Computed values

We ran r2SCAN on Ag<sub>2</sub>PO<sub>4</sub> in I4/mmm, #139 and found that its field gradient Vzz (Ag) is 12.5 ×10²¹ V/m², its field gradient's asymmetry (Ag) is 0.25, its field gradient Vzz (P) is 0.39 ×10²¹ V/m², its field gradient's asymmetry (P) is 0.00, its field gradient Vzz (O) is -8.09 ×10²¹ V/m² and its field gradient's asymmetry (O) is 0.88.

When ZrW2B4 in Immm is calculated with r2SCAN, the field gradient Vzz (Zr) is -1.44 ×10²¹ V/m², the field gradient's asymmetry (Zr) is 0.95, the quadrupole coupling size (Zr) is 6.11 MHz, the highest NQR line (Zr) is 1.63 MHz, the field gradient Vzz (W) is -12.2 ×10²¹ V/m² and the field gradient's asymmetry (W) is 0.75.

We ran r2SCAN on LaNbIr<sub>2</sub>Al in I-4m2, #119 and found that its field gradient Vzz (La) is 12.3 ×10²¹ V/m², its field gradient's asymmetry (La) is 0.00, its quadrupole coupling size (La) is 61.3 MHz, its highest NQR line (La) is 13.1 MHz, its field gradient Vzz (Nb) is 4.59 ×10²¹ V/m² and its field gradient's asymmetry (Nb) is 0.00.

When BaLaCuTe3 in Pnma is calculated with r2SCAN+rVV10, the field gradient Vzz (Ba) is -2.74 ×10²¹ V/m², the field gradient's asymmetry (Ba) is 0.45, the quadrupole coupling size (Ba) is 15.6 MHz, the highest NQR line (Ba) is 8.08 MHz, the field gradient Vzz (La) is 1.40 ×10²¹ V/m² and the field gradient's asymmetry (La) is 0.63.

We ran r2SCAN+U+rVV10 on W<sub>2</sub>NCl<sub>8</sub> in P-1, #2 and found that its field gradient Vzz (W) is -14.9 ×10²¹ V/m², its field gradient's asymmetry (W) is 0.30, its field gradient Vzz (N) is 3.61 ×10²¹ V/m², its field gradient's asymmetry (N) is 0.99, its quadrupole coupling size (N) is 1.78 MHz and its highest NQR line (N) is 1.78 MHz.

When Cs<sub>2</sub>Cu<sub>3</sub>PuCl<sub>12</sub> in C2/m, #12 is calculated with r2SCAN+U+rVV10, the field gradient Vzz (Cs) is -0.178 ×10²¹ V/m², the field gradient's asymmetry (Cs) is 0.52, the quadrupole coupling size (Cs) is 0.015 MHz and the highest NQR line (Cs) is 0.003 MHz.

We ran r2SCAN on Ca4Pd7Au6 in Im-3m and found that its field gradient Vzz (Ca) is 0.35 ×10²¹ V/m², its field gradient's asymmetry (Ca) is 0.00, its quadrupole coupling size (Ca) is 0.343 MHz and its highest NQR line (Ca) is 0.074 MHz.

When La8RhAg2 in C2/m is calculated with r2SCAN, the field gradient Vzz (Rh) is 5.06 ×10²¹ V/m², the field gradient's asymmetry (Rh) is 0.02, the field gradient Vzz (Ag) is 7.81 ×10²¹ V/m² and the field gradient's asymmetry (Ag) is 0.49.

When NiIr2Zn in Cm is calculated with r2SCAN, the field gradient Vzz (Ni) is -1.95 ×10²¹ V/m², the field gradient's asymmetry (Ni) is 0.59, the quadrupole coupling size (Ni) is 7.65 MHz, the highest NQR line (Ni) is 4.04 MHz, the field gradient Vzz (Zn) is -4.11 ×10²¹ V/m² and the field gradient's asymmetry (Zn) is 0.37.

When CsPmCdSe3 in Cmcm is calculated with r2SCAN+rVV10, the field gradient Vzz (Cs) is 4.05 ×10²¹ V/m², the field gradient's asymmetry (Cs) is 0.20, the quadrupole coupling size (Cs) is 0.336 MHz, the highest NQR line (Cs) is 0.072 MHz, the field gradient Vzz (Cd) is -7.26 ×10²¹ V/m² and the field gradient's asymmetry (Cd) is 0.06.

We ran r2SCAN on SrMg2F6 in P-31m and found that its field gradient Vzz (Sr) is -2.84 ×10²¹ V/m², its field gradient's asymmetry (Sr) is 0.00, its quadrupole coupling size (Sr) is 21.0 MHz, its highest NQR line (Sr) is 3.49 MHz, its field gradient Vzz (Mg) is 0.32 ×10²¹ V/m² and its field gradient's asymmetry (Mg) is 0.00.

We ran r2SCAN on YRuGa5 in P4/mmm and found that its field gradient Vzz (Y) is -2.27 ×10²¹ V/m² and its field gradient's asymmetry (Y) is 0.00.

When CrCoB in Pnma, #62 is calculated with r2SCAN, the field gradient Vzz (Cr) is -1.54 ×10²¹ V/m², the field gradient's asymmetry (Cr) is 0.93, the quadrupole coupling size (Cr) is 5.60 MHz, the highest NQR line (Cr) is 3.18 MHz, the field gradient Vzz (Co) is -2.43 ×10²¹ V/m² and the field gradient's asymmetry (Co) is 0.82.

When Ti6InGa in Pm-3 is calculated with r2SCAN, the field gradient Vzz (Ti) is 2.88 ×10²¹ V/m², the field gradient's asymmetry (Ti) is 0.01, the quadrupole coupling size (Ti) is 17.2 MHz, the highest NQR line (Ti) is 3.69 MHz, the field gradient Vzz (In) is 0.15 ×10²¹ V/m² and the field gradient's asymmetry (In) is 0.62.

When BaAg<sub>2</sub>SnTe<sub>4</sub> in I222, #23 is calculated with r2SCAN+rVV10, the field gradient Vzz (Ag) is -13.3 ×10²¹ V/m², the field gradient's asymmetry (Ag) is 0.26, the field gradient Vzz (Ba) is -1.62 ×10²¹ V/m², the field gradient's asymmetry (Ba) is 0.45, the quadrupole coupling size (Ba) is 9.24 MHz and the highest NQR line (Ba) is 4.77 MHz.

We ran r2SCAN+U+rVV10 on KCaCrCl<sub>6</sub> in P-31c, #163 and found that its field gradient Vzz (K) is -0.50 ×10²¹ V/m², its field gradient's asymmetry (K) is 0.00, its quadrupole coupling size (K) is 0.724 MHz, its highest NQR line (K) is 0.362 MHz, its field gradient Vzz (Ca) is 1.44 ×10²¹ V/m² and its field gradient's asymmetry (Ca) is 0.00.